Calculated properties

Task: estimate the r2SCAN result for KGd(CO3)2 in Pmc21.
Answer: shear modulus μ 30 GPa and Young modulus 77 GPa

Q: What does r2SCAN give for the RuRhIr2Pt2(001) surface in P2/m?
A: The adsorption energy of the undissociated H2O molecule with the r²SCAN meta-GGA is -0.27 eV.

Task: estimate the HSE06 result for RaSnO3 in P63/mmc.
Answer: calculated E_gap 3.2 eV

Q: What does r2SCANh give for AgPH2S in P41?
A: The E_form is -0.1 eV per atom.

Q: What does r2SCAN give for the MgNi7Ge4O16(10-14) surface in R-3m?
A: The γ_surf is 1.5 J/m^2.

Q: What does r2SCAN give for HfRu8Si7 in Pm-3m?
A: The cell volume per atom is 13 Å^3/atom.

Q: What does r2SCAN give for the Zr2Sn(11-20) surface in P-62m?
A: The γ_surf is 1.8 J/m^2.

Q: What does r2SCAN give for Pt2Nb4N3 in P-3m1?
A: The calculated E_gap is 0.0 eV.

Task: estimate the r2SCAN+U result for NiV2O6 in P-1.
Answer: bulk modulus 108 GPa

Task: estimate the PBEsol result for La6NbO12 in R-3.
Answer: E_form -3.3 eV per atom

Q: What does r2SCAN give for PbZn6Pd7F42 in R-3?
A: The mean sound velocity (Debye average) is 2.33 km/s, the maximum sound velocity over all directions is 4.70 km/s, the min. single-crystal sound speed (all directions) is 1.68 km/s, the acoustic impedance Z (polycrystal) is 19.0 MRayl and the amorphous limit of the lattice thermal conductivity at room temperature from the Cahill model is 0.79 W/mK.

Task: estimate the r2SCAN result for CuAl in P213.
Answer: E_form -0.2 eV per atom
In the lab, CuAl (η2, C2/m) shows a formation enthalpy of -39.9 kJ/mol.

Task: estimate the r2SCAN result for the (001) surface of CaGe2S5 in Cmce.
Answer: γ_surf 0.1 J/m^2

Task: estimate the r2SCAN+U result for Cs4Mo4(TeO4)(SO4)7 in P3.
Answer: density ρ 3.76 g/cc and energy relative to the most stable decomposition products 41 meV atom⁻¹

Task: estimate the r2SCAN+rVV10 result for Cs2CdTe2 in Ibam.
Answer: bulk modulus 17 GPa

Task: estimate the r2SCAN result for the half-Heusler YAuSn(100) surface (remark: may be polar).
Answer: γ_surf 1.4 J/m^2

Q: What does r2SCAN+rVV10 give for BeZnGe2As4 in I-42m?
A: The E_form is -0.2 eV per atom.

Task: estimate the r2SCAN result for Sc2BrF5 in P4/mmm.
Answer: calculated E_gap 3.7 eV

Q: What does r2SCAN+rVV10 give for Sr7Sn10As12 in C2/m?
A: The net spin moment is 0.0 μB per atom.

Q: What does r2SCAN give for Al2V4O13 in C2/m?
A: The weighted surface energy of the Wulff shape is 0.60 J/m^2, the surface area fraction of the dominant form on the equilibrium crystal shape is 50 %, the particle flatness (Wulff model) is 1.7 and the formation energy of a 5 nm nanoparticle is -2.620 eV per atom.

Task: estimate the r2SCAN+D4 result for the Pt5Te6(0001) surface in R-3m.
Answer: γ_surf 0.3 J/m^2

Q: What does a learned potential, on a structure that the potential relaxed and DFT didn't give for Hf3Zn in P63/mmc?
A: The V_MLIP (MLIP-relaxed geometry, not DFT-relaxed) is 20.04 Å^3/atom, the formation energy from a machine-learning potential on its own relaxed structure without DFT relaxation is -0.024 eV per atom and the machine-learned force field energy above the hull of competing phases (MLFF-optimised geometry, not optimised by DFT) is 117 meV atom⁻¹.

Q: What does r2SCAN+rVV10 give for Zn3BeTe4 in Pmn21?
A: The cell volume per atom is 27 Å^3/atom.

Task: estimate the r2SCAN+rVV10 result for K16Cd8OTe15 in Pmn21.
Answer: calculated E_gap 2.2 eV

Task: estimate the r2SCAN result for W8O23(O2) in P1.
Answer: net spin moment 0.0 μB per atom

Q: What does r2SCAN give for Ti4Fe3Co in R-3m?
A: The net spin moment is 0.1 μB per atom.

Task: estimate the r2SCAN result for Nb4IrB4 in Immm.
Answer: calculated E_gap 0.0 eV

Q: What does r2SCAN+U give for NaCu3O4 in Pm-3n?
A: The cell volume per atom is 10 Å^3/atom.

Q: What does HSE06 give for GdLu6AlMo12O48 in P1?
A: The calculated E_gap is 5.3 eV.

Task: estimate the BEEF-vdW, on RPBE's structures result for the (001) surface of Cu11Au7Si2 in C2.
Answer: H adsorption energy (BEEF-vdW) 0.15 eV, O adsorption energy (BEEF-vdW) 0.16 eV and ΔE_H* − ΔE_O* from BEEF-vdW -0.01 eV

Q: What does r2SCAN give for Cu5V12O30 in C2/m?
A: The cell volume per atom is 11 Å^3/atom.

Task: estimate the HSE06 result for Ba2HfSnO6 in P4/mmm.
Answer: calculated minimum vertical gap between the valence and conduction bands 3.57 eV and calculated band gap with SOC 3.35 eV